First-principles data

formula & space group & case & method & remark & result \\
\hline
Al2At3 & I41/amd, #141 & - & PBEsol & - & lowest optical phonon at the zone centre (negative if imaginary) -41.05 cm⁻¹ \\
Zn3Mg2STe4 & R3m, #160 & - & HSE06 & without LO-TO splitting & top optical phonon 369 cm⁻¹ \\
Al4N3As & Pmm2, #25 & - & r²SCAN & - & density of states within about 0.2 eV of the Fermi level 0.100 states/eV per atom \\
SiSSe & Ima2 & -1% biaxial strain in the (010) plane & r2SCAN+rVV10 & - & volume 26.2 Å³ per atom \\
Al3Y2GaN6 & P-6m2 & - & MACE-MPA-0 (machine-learned potential) & without LO-TO splitting & top optical phonon 698 cm⁻¹ \\
intermetallic CoInSn4 & P4/mmm, #123 & - & r²SCAN & - & energy of formation 0.14 eV per atom \\
BeSiSb2 & I-42d, #122 & - & LDA & - & hole mass (harmonic mean over directions) 0.158 m_e \\
intermetallic SrLaAg2Pb2 & P-3m1, #164 & - & HSE06 & - & calculated band gap 0.00 eV \\
intermetallic BaSrAuBi & F-43m, #216 & - & HSE06 & - & calculated smallest direct gap 1.175 eV \\
strontium lanthanum tantalum oxide Sr2LaTaO6 & C2/m, #12 & - & MACE-MPA-0 (machine-learned potential) & - & shear modulus (Hill average) 45.75 GPa; Young's modulus (Hill average) 121.9 GPa; Poisson's ratio (Hill average) 0.333; longitudinal speed of sound in a polycrystal 5.376 km/s; transverse speed of sound in a polycrystal 2.693 km/s; elastic Debye temperature 360.2 K \\
zirconium molybdenum sulfide ZrMoS4 & Pmmn, #59 & - & HSE06 & doubtful & calculated smallest direct gap 0.432 eV \\
yttrium iridium gold carbide Y2IrAuC & P4/mmm, #123 & - & PET-OMat-S (machine-learned potential) & - & elastic constant C44 33.42 GPa; Poisson's ratio (Hill average) 0.297; longitudinal speed of sound in a polycrystal 4.385 km/s; transverse speed of sound in a polycrystal 2.355 km/s; elastic Debye temperature 291.2 K \\
SnGe2 & P-3m1 & - & HSE06 & - & volume 26.9 Å³ per atom \\
intermetallic Cr2Pt3 & I4/mmm, #139 & - & PET-OMat-S (machine-learned potential) & - & elastic constant C44 112.8 GPa; Poisson's ratio (Hill average) 0.290; longitudinal speed of sound in a polycrystal 4.750 km/s; transverse speed of sound in a polycrystal 2.585 km/s; elastic Debye temperature 356.8 K \\
lithium sodium bismuth chloride LiNa2BiCl6 & R3, #146 & - & PBEsol & - & volume 24.8 Å³ per atom \\
GeSi5C5Sn & P3m1, #156 & - & TM & - & volume 12.4 Å³ per atom \\